Computed values

| Crystal | Space group | Case | Functional | Remark | Result |
|---|---|---|---|---|---|
| tetragonal Ag2ZnSiO4 | I-4 | - | r2SCAN meta-GGA | - | Ag c-axis RMS displacement at 298 K 0.200 angstrom; r.m.s. amplitude of thermal vibration of Ag transverse to the c-axis at T = 298 K 0.138 angstrom; Zn c-axis RMS displacement at 298 K 0.110 angstrom; r.m.s. amplitude of thermal vibration of Zn transverse to the c-axis at T = 298 K 0.109 angstrom; Si c-axis RMS displacement at 298 K 0.098 angstrom; r.m.s. amplitude of thermal vibration of Si transverse to the c-axis at T = 298 K 0.092 angstrom |
| BaLaAuTe3 | Cmcm | electrons | HSE06 with spin–orbit coupling | - | thermoelectric power at 900 K and a carrier density of 1e+18 cm⁻³ -612 uV/K; thermoelectric power at 900 K and a carrier density of 1e+19 cm⁻³ -418 uV/K; thermoelectric power at 900 K and a carrier density of 1e+20 cm⁻³ -226 uV/K; thermoelectric power at 900 K and a carrier density of 1e+21 cm⁻³ -77 uV/K |
| orthorhombic Ca3Cu2O5 | Immm | absolute temperature 300 K | r2SCAN meta-GGA | - | ω at 50% κph accumulation (100 nm grains) 137 cm⁻¹; ω at 90% κph accumulation (100 nm grains) 287 cm⁻¹ |
| Y2HfO5 | Cmcm | at 600 K | r2SCAN meta-GGA | - | frequency at 50% cumulative lattice thermal conductivity 60 cm⁻¹; frequency at 90% cumulative lattice thermal conductivity 225 cm⁻¹ |
| hexagonal LuPdAs | P-62m | - | r2SCAN with spin–orbit coupling | The undoped crystal's own electrons and holes change the coefficient by 10 μV/K or more up to 10²⁰ per cm³ at 300 K, up to 10²¹ at 600 K and up to 10²¹ at 900 K, and the second set's often at heavier doping and lower temperature too. Those values, of which some even have their sign reversed, hang on the overlap, and on giving electrons and holes the same relaxation time. r2SCAN can close a real gap. HSE06 gives these bands no gap | intrinsic a-axis conductivity per unit relaxation time (σa/τ) at T = 300 K 25 ×10¹⁸ per Ω m s; intrinsic a-axis conductivity per unit relaxation time (σa/τ) at T = 600 K 27 ×10¹⁸ per Ω m s; intrinsic a-axis conductivity per unit relaxation time (σa/τ) at T = 900 K 29 ×10¹⁸ per Ω m s; undoped electrical conductivity over relaxation time along the c axis at 300 K 64 ×10¹⁸ per Ω m s; undoped electrical conductivity over relaxation time along the c axis at 600 K 72 ×10¹⁸ per Ω m s; undoped electrical conductivity over relaxation time along the c axis at 900 K 84 ×10¹⁸ per Ω m s |
| orthorhombic YCoGe | Pnma | - | r2SCAN meta-GGA | - | mean CLTE (100 K) 8.2 ppm/K; mean CLTE (200 K) 11.3 ppm/K; mean CLTE (300 K) 12.1 ppm/K; mean CLTE (400 K) 12.4 ppm/K; mean CLTE (500 K) 12.6 ppm/K; mean CLTE (700 K) 12.7 ppm/K |
| orthorhombic Ba2InAlSe5 | Cmc21 | absolute temperature 300 K | r2SCAN+rVV10 | - | κ-weighted median phonon group velocity for transport along the most conductive direction 1.3 km/s; median lifetime of heat-carrying phonons along the direction of highest thermal conductivity 2.9 ps |
| Cu2NiMn3O8 | R-3m | at 300 K | r2SCAN+U | - | ω at 50% κph accumulation (100 nm grains) 88 cm⁻¹; ω at 90% κph accumulation (100 nm grains) 236 cm⁻¹ |
| monoclinic silver phosphate | C2/c | - | HSE06 with spin–orbit coupling | - | carrier concentration n = p in the undoped material at 900 K 2.3e+15 cm⁻³ |
| trigonal BNGS | P321 | n-type conduction | HSE06 with spin–orbit coupling | - | maximum power factor per unit relaxation time (PF/τ) at 300 K 10 ×10¹⁰ W/(m K² s); maximum power factor per unit relaxation time (PF/τ) at 600 K 20 ×10¹⁰ W/(m K² s); maximum power factor per unit relaxation time (PF/τ) at 900 K 23 ×10¹⁰ W/(m K² s) |
| full-Heusler YPd2Bi | - | - | HSE06 with spin–orbit coupling | - | undoped thermopower S at 300 K with relaxation time inversely proportional to the DOS 12 uV/K; undoped thermopower S at 600 K with relaxation time inversely proportional to the DOS 24 uV/K; undoped thermopower S at 900 K with relaxation time inversely proportional to the DOS 29 uV/K |
| orthorhombic Y3VO7 | C2221 | - | r2SCAN meta-GGA | - | E_f -3.5 eV atom⁻¹ |